Calculated properties

Within r2SCAN+rVV10, the point defect Si_{C} (site 2 of 6) in trigonal Ta₃TiV₂C₆ [P3m1, #156] (sublattice concentration 1/24) (remark: doubtful: the cells may differ in a second way, such as a distortion that only some of them made, so their differences needn't come from the stated change) is found to have an energy of substitution of 4.01 eV. Within HSE06, orthorhombic Ti₃CrN₄ [Cmmm, #65] (remark: doubtful) is found to have a calculated band gap E_g of 0.00 eV. The (110) facet of tetragonal Mg₄Ga₂N [I4₁/amd, #141] (7.5 Å thin film) was studied in PBEsol, where its surface energy equals 1.25 J m⁻². Within r2SCAN+D3(BJ), a sheet of monoclinic ordered Hf₀.₅Zr₀.₅S₁.₅Se₀.₅ [C2/m, #12] (thickness of 5 layers) is found to have a VBM depth below vacuum of 6.36 eV. The (010) surface of Ba6Mg5Ag [Cmmm] (9.0 Å film) was studied in PBEsol (remark: doubtful), where its density of states within about 0.2 eV of the Fermi energy equals 1.147 states/eV per atom. Within OFR2, hexagonal TiWMo₂Co₁₂ [P6̄m2, #187] is found to have a density of states within about 0.4 eV of the Fermi energy of 0.915 states/eV per atom. Within r2SCAN, the point defect Bi_{Te} (6-fold site) in orthorhombic CsYZnTe₃ [Cmcm, #63] (sublattice concentration 1/18) is found to have a calculated width of the largest electronic gap close to E_F of 1.342 eV and a calculated occupied-unoccupied gap of 0.000 eV. tetragonal VCoNi₂ [P4/mmm, #123] was studied in SevenNet-l3i5 (machine-learned potential) (remark: doubtful: the cell and its end members may not have kept one structure), where its ΔH_mix relative to VCo₃ (Pm3̄m) and VNi₃ (Pm3̄m) equals -1.380 meV/atom. Within LDA, CdHg4SSe4 [Imm2] (remark: doubtful: it includes the strain energy of another functional's geometry) is found to have a heat of formation of -0.29 eV/atom. Within r2SCAN+rVV10, tetragonal MnFeCo₂Ni₄ [P4mm, #99] is found to have a density of states within about 0.4 eV of the Fermi energy of 0.715 states/eV per atom, a spin polarisation near the Fermi level of -54.47 % and a highest spin moment of any atom of 3.560 Bohr magnetons. The point defect Pb_{Ag} in rhombohedral AgInSe₂ [R3̄m, #166] (sublattice concentration 1/7) was studied in HSE06, where its calculated width of the largest electronic gap close to E_F equals 0.799 eV and its calculated occupied-unoccupied gap equals 0.000 eV. When undoped AgInSe2 (chalcopyrite, I-42d) is measured, the band gap is 1.24 eV. LaY2In6 [P6/mmm] was studied in r2SCAN, where its heat of formation equals -0.58 eV/atom.